With transition-state theory on rev-vdW-DF2//r2SCAN+rVV10, we obtain for the reaction Hf(NMe2)4 → C8H23HfN4* + H* (by C-H scission; Hf(NMe2)4 = tetrakis(dimethylamido)hafnium) at a full inhibitor layer of methanesulfonic acid (bound by MeSO3H → CH3SO3* + ½ H2; 6.1 per nm²) on pristine W(110) (1.48 nm² cell, gas at 10 Pa) (remark: not checked against measurements; a product has no bond to the surface, and might desorb; an inhibitor lifts off the surface, over an unknown barrier; an unconfirmed saddle; includes a rearrangement of the surface; the inhibitors move aside, over an unknown barrier; with estimated vibrations) a log10 of the reverse rate constant in s⁻¹ (250 °C) of 3.1.

With transition-state theory on optB88-vdW//r2SCAN+rVV10, we obtain for the reaction MoF6 → MoF5* + F* at a full inhibitor layer of acetylacetone (enol) (bound by Hacac → C5H7O2* + ½ H2; 3.4 per nm²) on bare TiN(100) slab (1.78 nm² cell, gas at 10 Pa) (remark: not checked against measurements; a product has no bond to the surface, and might desorb; each molecule is taken to wait as the bound ion; from a constrained structure, not a true saddle; its electronic state is in doubt; the top may be a constrained point on the way into the layer; with estimated vibrations) a log10 of the reverse rate constant in s⁻¹ (400 °C) of -1.4.

With transition-state theory on r2SCAN+rVV10, we obtain for the reaction O-H* + HfCp(NMe2)3 → O-Hf(C5H5)(NMe2)2* + HNMe2 (HfCp(NMe2)3 = (cyclopentadienyl)tris(dimethylamido)hafnium) at a full inhibitor layer of methanesulfonic acid (bound by MeSO3H + OH* → CH3SO3* + H2O; 3.4 per nm²), less one molecule per cell, on OH-terminated amorphous SiO$_{2}$ (4.1 OH nm⁻²) (1.45 nm² cell, gas at 10 Pa) (remark: not checked against measurements; a spectator ligand has slipped on or left its metal; an unconfirmed saddle; one patch of a glass that a learned potential made; the slab has a lower form; with estimated vibrations) a log10 of the reverse rate constant in s⁻¹ (250 °C) of 10.9.

Calculations on the reaction SiH3(NiPr2) → SiH2(NiPr2)* + H* (SiH3(NiPr2) = (diisopropylamino)silane) at a full inhibitor layer of aniline (bound by aniline → C6H6N* + ½ H2; 2.6 per nm²), less one molecule per cell, on bare Mo(110) (1.54 nm² cell, gas at 10 Pa) with transition-state theory on r2SCAN+rVV10 (remark: not checked against measurements; from a constrained structure, not a true saddle; other bonds change too; the true top may be higher; with estimated vibrations) yield a log10 of the reverse rate constant in s⁻¹ (250 °C) of 4.4.

Calculations on the reaction Hf(NO3)4 → HfN4O12* (with its ring open) at a full inhibitor layer of (dimethylamino)trimethylsilane (bound by SiMe3(NMe2) → SiC5H14N* + ½ H2; 1.9 per nm²) on pristine Ru(0001) (1.57 nm² cell, gas at 10 Pa) with transition-state theory on r2SCAN+rVV10 (remark: not checked against measurements; from a constrained structure, not a true saddle; other bonds change too; the inhibitors move aside, over an unknown barrier; the rate leaves out the wait in a deeper state, so may be far too fast; the top may be a constrained point on the way into the layer; with estimated vibrations) yield a log10 of the reverse rate constant in s⁻¹ (250 °C) of -23.4 and a log10 of the reaction probability per collision (250 °C) of 0.0.

With transition-state theory on HSE06-D3(BJ)//r2SCAN+rVV10, we obtain for the reaction HfCl4 → HfCl3* + Cl* on F-terminated amorphous Al$_{2}$O$_{3}$ (7.2 F nm⁻²) (1.11 nm² cell, gas at 10 Pa) (remark: r2SCAN+rVV10 missed its lab check on sticking probabilities; an unconfirmed saddle; one patch of a glass that a learned potential made; the slab has a lower form; with estimated vibrations) a log10 of the reverse rate constant in s⁻¹ (250 °C) of 6.3.

Calculations on the reaction O-H* + Hf(OtBu)4 → O-Hf(OtBu)3* + tBuOH (Hf(OtBu)4 = tetrakis(tert-butoxo)hafnium) at a full inhibitor layer of butanethiol (bound by BuSH + OH* → C4H9S* + H2O; 3.3 per nm²) on OH-terminated amorphous HfO$_{2}$ (6.7 OH nm⁻²) (1.19 nm² cell, gas at 10 Pa) with transition-state theory on optB88-vdW//r2SCAN+rVV10 (remark: not checked against measurements; a surface atom is drawn up, over an unknown barrier; an unconfirmed saddle; one patch of a glass that a learned potential made; with estimated vibrations) yield a log10 of the reverse rate constant in s⁻¹ (250 °C) of 9.8 and a log10 of the reaction probability per collision (250 °C) of -12.9.